DFT results

Crystal & Space group & System & Functional & Remark & Result \\
\hline
SnSi3O8 & C2 & Al substituting for Si (site 1 of 2), 1 in 6 & PBE+D3(BJ) & - & M$_{tot}$ per cell 1 μ_B; largest local spin magnetic moment μ$_{spin}$ 0.096 μ_B \\
zinc-blende indium monoantimonide & - & neutral v$_{\mathrm{Sb}}$, 32-atom simulation cell & r2SCAN+D3(BJ) & doubtful: the moment doesn't fit the electron count, so bands are partly filled on this k-mesh & M$_{tot}$ per cell 0.750 μ_B; largest local spin magnetic moment μ$_{spin}$ 0.080 μ_B \\
α-PbO2-type germanium(IV) oxide & Pbcn, no. 60 & Ag$_{\mathrm{Ge}}$, 25% Ag-doped & r²SCAN & - & M$_{tot}$ per cell 1 μ_B; largest local spin magnetic moment μ$_{spin}$ 0.358 μ_B \\
ordered GaTe$_{0.25}$Se$_{0.5}$S$_{0.25}$ & P3m1, no. 156 & Si$_{\mathrm{Ga}}$ (site 3 of 4), on 1 of 16 sublattice sites & PBE+D3(BJ) & doubtful & M$_{tot}$ per cell 0.194 μ_B; largest local spin magnetic moment μ$_{spin}$ 0.016 μ_B \\
rhombohedral In1 O4 Sc1 Zn1 & R3m, rhombohedral & boron dopant on a zinc site, substitution level 1/4 & r²SCAN & doubtful & M$_{tot}$ per cell 0.124 μ_B; largest local spin magnetic moment μ$_{spin}$ 0.029 μ_B \\
cubic indium digermanate & - & neutral v$_{\mathrm{Ge}}$, 44-atom simulation cell & vdW-DF & - & M$_{tot}$ per cell 4 μ_B; largest local spin magnetic moment μ$_{spin}$ 0.561 μ_B \\
rutile ZnF2 & P42/mnm & Ag substituting for Zn, under +1.6% of biaxial strain in the (001) plane, 25% Ag & PW91 & - & M$_{tot}$ per cell 1 μ_B; largest local spin magnetic moment μ$_{spin}$ 0.548 μ_B \\
Na$_{3}$BN$_{2}$ & P2$_{1}$/c, no. 14 & neutral v$_{\mathrm{B}}$, 24-atom simulation cell & r²SCAN & - & M$_{tot}$ per cell 0.999 μ_B \\
NiPtHf$_{2}$Ge$_{2}$ & P$\bar{4}$m2, no. 115 & Au$_{\mathrm{Ni}}$, on 1 of 4 sublattice sites & optB88-vdW & doubtful & M$_{tot}$ per cell 0.185 μ_B; largest local spin magnetic moment μ$_{spin}$ 0.016 μ_B \\
BiMg$_{2}$Sb$_{3}$O$_{12}$ & Cmm2, no. 35 & neutral v$_{\mathrm{Mg}}$ (site 1 of 2), 36-atom simulation cell & r2SCAN+D3(BJ)-ATM & doubtful: the moment doesn't fit the electron count, so bands are partly filled on this k-mesh & M$_{tot}$ per cell 1.897 μ_B; largest local spin magnetic moment μ$_{spin}$ 0.462 μ_B \\
MgS & P63mc & Ag substituting for Mg (site 2 of 2), 1 in 16 & GGA-PBE & doubtful: the moment doesn't fit the electron count, so bands are partly filled on this k-mesh & M$_{tot}$ per cell 0.846 μ_B; largest local spin magnetic moment μ$_{spin}$ 0.198 μ_B \\
ordered Hf$_{0.25}$Ti$_{0.75}$O$_{2}$ & Cmmm, no. 65 & neutral v$_{\mathrm{Ti}}$ (site 1 of 2), 24-atom simulation cell & WC & - & M$_{tot}$ per cell 3.972 μ_B; largest local spin magnetic moment μ$_{spin}$ 0.526 μ_B \\
Sb$_{3}$GaSe$_{4}$Te$_{2}$ & - & Br$_{\mathrm{Se}}$ (site 1 of 4) in a sheet, on 1 of 8 sublattice sites & PBE+D3(BJ) & doubtful & M$_{tot}$ per cell 0.006 μ_B; largest local spin magnetic moment μ$_{spin}$ 0.001 μ_B \\
MnMgO$_{2}$ & C2/m, no. 12 & Fe$_{\mathrm{Mn}}$, on 1 of 8 sublattice sites & GGA-PBEsol & - & M$_{tot}$ per cell 1 μ_B; largest local spin magnetic moment μ$_{spin}$ 4.026 μ_B \\
ordered W$_{0.5}$Mo$_{0.5}$S$_{1.5}$Se$_{0.5}$ & P3m1, no. 156 & neutral v$_{\mathrm{W}}$ (site 1 of 2), 36-atom simulation cell & GGA-PBE & doubtful & M$_{tot}$ per cell 0.171 μ_B; largest local spin magnetic moment μ$_{spin}$ 0.030 μ_B \\
ordered Ga$_{0.5}$Al$_{0.5}$P & R3m, no. 160 & Cd$_{\mathrm{Al}}$ (site 2 of 2), on 1 of 8 sublattice sites & GGA-PBEsol & doubtful & M$_{tot}$ per cell 0.482 μ_B; largest local spin magnetic moment μ$_{spin}$ 0.052 μ_B \\
monoclinic NaOH & P21/m & neutral Na vacancy, 24-atom cell & PBE+D3(BJ) & doubtful: the moment doesn't fit the electron count, so bands are partly filled on this k-mesh & M$_{tot}$ per cell 0.677 μ_B; largest local spin magnetic moment μ$_{spin}$ 0.178 μ_B \\
ordered Cd$_{0.5}$Zn$_{0.5}$SnO$_{3}$ & R3, no. 146 & neutral v$_{\mathrm{Zn}}$, 40-atom simulation cell & PBE+D3(BJ) & - & M$_{tot}$ per cell 2.001 μ_B; largest local spin magnetic moment μ$_{spin}$ 0.134 μ_B \\
ordered Si$_{0.25}$Ge$_{0.75}$O$_{2}$ & C2, no. 5 & B$_{\mathrm{Si}}$, on 1 of 4 sublattice sites & PBEsol+D3(BJ) & - & M$_{tot}$ per cell 1 μ_B; largest local spin magnetic moment μ$_{spin}$ 0.181 μ_B \\
2H-gallium monosulfide & - & neutral Ga$_{\mathrm{S}}$, 32-atom simulation cell & PBE+D3(BJ) & doubtful: the moment doesn't fit the electron count, so bands are partly filled on this k-mesh & M$_{tot}$ per cell 0.556 μ_B; largest local spin magnetic moment μ$_{spin}$ 0.074 μ_B \\
PtNiF$_{6}$ & R$\bar{3}$, no. 148 & neutral v$_{\mathrm{Ni}}$, 32-atom simulation cell & DFT-LDA & - & M$_{tot}$ per cell 7.985 μ_B; largest local spin magnetic moment μ$_{spin}$ 1.615 μ_B \\
Al2Se3 & R3 & Sb substituting for Se (site 2 of 4), 1 in 24 & TPSS & - & M$_{tot}$ per cell 1 μ_B; largest local spin magnetic moment μ$_{spin}$ 0.073 μ_B \\
Zn$_{2}$MgS$_{2}$Se & P3m1, no. 156 & As$_{\mathrm{Se}}$, at a (0001) biaxial strain of +1.5% (ordered structure's axes), site fraction 1/4 & PW91 & doubtful: the moment doesn't fit the electron count, so bands are partly filled on this k-mesh & M$_{tot}$ per cell 0.556 μ_B; largest local spin magnetic moment μ$_{spin}$ 0.113 μ_B \\
Al4Se3S & P3m1 & As substituting for S, 25% As & PBE+D3(BJ) & doubtful & M$_{tot}$ per cell 1 μ_B \\
ordered In$_{0.5}$Al$_{0.5}$P & P3m1, no. 156 & neutral v$_{\mathrm{In}}$, 36-atom simulation cell & GGA-PBEsol & doubtful & M$_{tot}$ per cell 0.250 μ_B; largest local spin magnetic moment μ$_{spin}$ 0.063 μ_B \\
IrLiCs$_{2}$C$_{6}$N$_{6}$ & Fm$\bar{3}$m, no. 225 & neutral v$_{\mathrm{Cs}}$, 32-atom simulation cell & r²SCAN & - & M$_{tot}$ per cell 1 μ_B; largest local spin magnetic moment μ$_{spin}$ 0.254 μ_B \\
Zn$_{2}$CdMg$_{3}$O$_{6}$ & P3m1, no. 156 & N$_{\mathrm{O}}$ (site 2 of 6), 16.7% N-doped & GGA-PBEsol & doubtful & M$_{tot}$ per cell 0.300 μ_B; largest local spin magnetic moment μ$_{spin}$ 0.200 μ_B \\
γ-YPS & - & Zr$_{\mathrm{Y}}$, 25% Zr-doped & r²SCAN & - & M$_{tot}$ per cell 1 μ_B; largest local spin magnetic moment μ$_{spin}$ 0.692 μ_B \\
ordered Cd$_{0.5}$Zn$_{0.5}$Te & R3m, no. 160 & Mn$_{\mathrm{Zn}}$, 14.3% Mn-doped & GGA-PBEsol & - & M$_{tot}$ per cell 5 μ_B; largest local spin magnetic moment μ$_{spin}$ 4.366 μ_B \\
KMgAs & P4/nmm & neutral K vacancy, 24-atom cell & GGA-PBE & doubtful & M$_{tot}$ per cell 0.492 μ_B; largest local spin magnetic moment μ$_{spin}$ 0.035 μ_B \\
ordered Ge$_{1.5}$Si$_{1.5}$N$_{4}$ & Imm2, no. 44 & In$_{\mathrm{Si}}$ (4-fold site), on 1 of 6 sublattice sites & PBE+D3(BJ) & doubtful & M$_{tot}$ per cell 0.007 μ_B; largest local spin magnetic moment μ$_{spin}$ 0.001 μ_B \\
ordered In$_{0.375}$Ga$_{0.25}$Al$_{0.375}$N & Pm, no. 6 & C$_{\mathrm{N}}$ (site 5 of 8), 12.5% C-doped & r2SCAN+D4 & doubtful & M$_{tot}$ per cell 0.123 μ_B; largest local spin magnetic moment μ$_{spin}$ 0.063 μ_B \\